Computed values

Compound & Symmetry & Case & Functional & Remark & Result & lab value \\
\hline
Zr2Co2Cu & #15 & - & DFT-PBEsol & - & lowest optical phonon at the zone centre (negative if imaginary) 95.56 cm⁻¹ & - \\
ScTaS4 & #10 & biaxially strained by +1.6% in the (100) plane & HSE06+D3 & - & lattice constant a 5.878 Å; lattice constant b 3.587 Å; lattice constant c 6.297 Å; density 4.428 g/cm³; mean distance to the nearest neighbour 2.459 Å; shortest distance from Ta to its first shell of neighbours 2.417 Å & - \\
Ga2SnI6 & #146 & - & SCAN+rVV10 & - & volume 40.1 Å³ per atom & - \\
PdCoFe4 & #123 & - & SevenNet-l3i5 (machine-learned potential) & doubtful: it relaxed to a cell whose proportions differ from the given one's by over 8% & shear modulus (Hill average) 87.81 GPa; Young's modulus (Hill average) 235.3 GPa; Poisson's ratio (Hill average) 0.340; longitudinal speed of sound in a polycrystal 6.397 km/s; transverse speed of sound in a polycrystal 3.150 km/s; elastic Debye temperature 457.9 K & - \\
cubic Laves phase TaCo2 & - & - & DFT-HSE06 & - & density of states within about 0.2 eV of the Fermi level 0.642 states/eV per atom; spin polarisation near the Fermi level -24.08 %; largest spin moment on one atom 2.256 μB & - \\
Ni3InSnS2 & #166 & - & DFT-HSE06 & - & density of states within about 0.2 eV of the Fermi level 0.299 states/eV per atom & - \\
Cd2Sn2HgTe5 & P-1 & - & DFT-HSE06 & - & density of states within about 0.4 eV of the Fermi level 0.214 states/eV per atom & - \\
ZrO2 & #12 & - & MACE-MPA-0 (machine-learned potential) & - & formation energy -3.48 eV per atom & ZrO2 (monoclinic, P21/c): formation enthalpy -1100 kJ/mol (298 K) \\
SrCu2O4 & I41/a & +3.6% shear strain between [110] and [001] & DFT-HSE06 & - & calculated smallest direct gap 2.235 eV & - \\
Ru3Ge & #225 & keeping the Co3Ge lattice & DFT-r2SCAN & - & density of states within about 0.2 eV of the Fermi level 1.173 states/eV per atom; mean Fermi velocity 2.391 10⁵ m/s & - \\
Ca2Zn4S5Te & #143 & - & DFT-r2SCAN & - & hole mass (harmonic mean over directions) 0.699 m_e & - \\
Na4Tl4As3P & #1 & - & sX-LDA & - & calculated band gap 0.00 eV & - \\